DFT results

## rutile TiO₂/GeO₂ (110) superlattice, 3 and 1 cation planes in turn, stress-free
r2SCAN+rVV10 results
remark: not checked against measurements
energy above the phase-separated mixture of 0.75 rutile TiO₂ and 0.25 rutile GeO₂: 27.0 meV per formula unit

## rutile TiO₂/GeO₂ (001) superlattice, 3 and 1 cation planes in turn, stress-free
DFT-LDA results
remark: not checked against measurements
energy above the phase-separated mixture of 0.75 rutile TiO₂ and 0.25 rutile GeO₂: 63.9 meV per formula unit